DFT results

## Hf$_2$VCN$_2$ (Imm2, #44)
PBEsol results
remark: not the ground state; doubtful
softest optical mode frequency at q = 0 (negative if unstable): 142.1 1/cm

## MgAg2SnS4 (P-42m)
PBEsol results
hole effective mass (harmonic mean over directions): 0.275 m_0
G$_{VRH}$: 15.66 GPa
VRH-averaged elastic modulus E: 43.26 GPa
second-order elastic constant C$_{11}$: 72.47 GPa
second-order elastic constant C$_{12}$: 55.53 GPa